Calculated properties

With r²SCAN, we obtain for Ni₃RhIr [P1̄] a mean Bader charge (Ni) of 0.19 e, a mean Bader charge (Rh) of -0.16 e and a mean Bader charge (Ir) of -0.41 e.